DFT results

InAl2P2As (P3m1) by PET-OMat-S (machine-learned potential) (remark: without LO-TO splitting) → maximum zone-center phonon frequency (no LO-TO splitting) 409 1/cm
RuNiSi (P-62m) by PET-OMat-S (machine-learned potential) (remark: without LO-TO splitting) → maximum zone-center phonon frequency (no LO-TO splitting) 411 1/cm
ordered Ba<sub>2</sub>Hg<sub>0.5</sub>Cd<sub>0.5</sub>Sn (R-3m) by GGA-PBE (remark: without LO-TO splitting) → maximum zone-center phonon frequency (no LO-TO splitting) 90 1/cm
InGaSe2 (R3m) by PBE+D3(BJ) (remark: without LO-TO splitting) → maximum zone-center phonon frequency (no LO-TO splitting) 263 1/cm
scandium orthoaluminate (R-3) by MACE-MPA-0 (machine-learned potential) (remark: without LO-TO splitting) → maximum zone-center phonon frequency (no LO-TO splitting) 676 1/cm
In<sub>4</sub>NPAs<sub>2</sub> (Cm) by PET-OMat-S (machine-learned potential) (remark: without LO-TO splitting) → maximum zone-center phonon frequency (no LO-TO splitting) 463 1/cm
IrCuAl<sub>4</sub> (I422) by PET-MAD-S 1.6 (machine-learned potential) (remark: without LO-TO splitting) → maximum zone-center phonon frequency (no LO-TO splitting) 342 1/cm
WFeCo<sub>2</sub>P<sub>2</sub> (Pmn2<sub>1</sub>) by MACE-MPA-0 (machine-learned potential) (remark: without LO-TO splitting) → maximum zone-center phonon frequency (no LO-TO splitting) 417 1/cm
Fe2PtPd (P4/mmm) by PET-OMat-S (machine-learned potential) (remark: without LO-TO splitting) → maximum zone-center phonon frequency (no LO-TO splitting) 245 1/cm
ZrTi<sub>5</sub>N<sub>6</sub> (C2/m) by PET-MAD-S 1.6 (machine-learned potential) (remark: without LO-TO splitting) → maximum zone-center phonon frequency (no LO-TO splitting) 595 1/cm
Ba2HF3 (R3m) by PET-MAD-S 1.6 (machine-learned potential) (remark: without LO-TO splitting) → maximum zone-center phonon frequency (no LO-TO splitting) 815 1/cm
InGaAlP<sub>3</sub> (P3m1) by GGA-PBEsol (remark: without LO-TO splitting) → maximum zone-center phonon frequency (no LO-TO splitting) 435 1/cm
ordered InP<sub>0.2</sub>As<sub>0.6</sub>Sb<sub>0.2</sub> (R3m) by PET-MAD-S 1.6 (machine-learned potential) (remark: without LO-TO splitting) → maximum zone-center phonon frequency (no LO-TO splitting) 312 1/cm
CoNi<sub>4</sub>Al<sub>5</sub> (P4/mmm) by SevenNet-0 (machine-learned potential) (remark: without LO-TO splitting) → maximum zone-center phonon frequency (no LO-TO splitting) 313 1/cm
GeSi2C2Sn (Cm) by PET-OMAD-S (machine-learned potential) (remark: without LO-TO splitting) → maximum zone-center phonon frequency (no LO-TO splitting) 770 1/cm
boron monophosphide (P6<sub>3</sub>/mmc), isolated sheet, 1 layer by rev-vdW-DF2 (remark: without LO-TO splitting) → maximum zone-center phonon frequency (no LO-TO splitting) 958 1/cm
Ti<sub>2</sub>CSi (Pmc2<sub>1</sub>) by PET-OMat-S (machine-learned potential) (remark: without LO-TO splitting) → maximum zone-center phonon frequency (no LO-TO splitting) 509 1/cm
W<sub>2</sub>MoSi<sub>6</sub> (C222) by PET-MAD-S 1.6 (machine-learned potential) (remark: without LO-TO splitting) → maximum zone-center phonon frequency (no LO-TO splitting) 425 1/cm
VCoCu (I4mm) by MACE-MPA-0 (machine-learned potential) (remark: without LO-TO splitting) → maximum zone-center phonon frequency (no LO-TO splitting) 252 1/cm
CoAuAgGa (P4mm) by PET-OMat-S (machine-learned potential) (remark: without LO-TO splitting) → maximum zone-center phonon frequency (no LO-TO splitting) 219 1/cm
InGaSe3 (R3m) by PBE+D4 (remark: without LO-TO splitting) → maximum zone-center phonon frequency (no LO-TO splitting) 286 1/cm
InGaNAs (P3m1) by GGA-PBE (remark: without LO-TO splitting) → maximum zone-center phonon frequency (no LO-TO splitting) 468 1/cm
CaZn<sub>2</sub>AsSb (P3m1) by MACE-MPA-0 (machine-learned potential) (remark: without LO-TO splitting) → maximum zone-center phonon frequency (no LO-TO splitting) 175 1/cm
Ru<sub>2</sub>NiCu (R-3m) by PET-OMat-S (machine-learned potential) (remark: without LO-TO splitting) → maximum zone-center phonon frequency (no LO-TO splitting) 255 1/cm
FePtNi<sub>2</sub> (Pmmm) by GGA-PBE (remark: without LO-TO splitting) → maximum zone-center phonon frequency (no LO-TO splitting) 236 1/cm
ordered Sc<sub>0.5</sub>In<sub>0.5</sub>N (R-3m) by GGA-PBE (remark: without LO-TO splitting) → maximum zone-center phonon frequency (no LO-TO splitting) 565 1/cm
Pb<sub>3</sub>S<sub>2</sub>Se (P-3m1) by GGA-PBEsol (remark: without LO-TO splitting) → maximum zone-center phonon frequency (no LO-TO splitting) 228 1/cm
TiPdSi2 (Pmc21) by PET-OMAD-S (machine-learned potential) (remark: without LO-TO splitting) → maximum zone-center phonon frequency (no LO-TO splitting) 434 1/cm
Ti<sub>2</sub>TaAl<sub>3</sub> (Pmmm) by EAM (force field) (remark: doubtful: it relaxed to a cell whose proportions differ from the given one's by over 8%; without LO-TO splitting) → maximum zone-center phonon frequency (no LO-TO splitting) 261 1/cm
VReB4 (P-6m2) by MACE-MPA-0 (machine-learned potential) (remark: without LO-TO splitting) → maximum zone-center phonon frequency (no LO-TO splitting) 652 1/cm
ordered Mo<sub>0.75</sub>W<sub>0.25</sub>Si<sub>2</sub> (Immm) by PET-OMAD-S (machine-learned potential) (remark: without LO-TO splitting) → maximum zone-center phonon frequency (no LO-TO splitting) 417 1/cm
ZrSnSe4 (P2/m) by optB88-vdW (remark: without LO-TO splitting) → maximum zone-center phonon frequency (no LO-TO splitting) 232 1/cm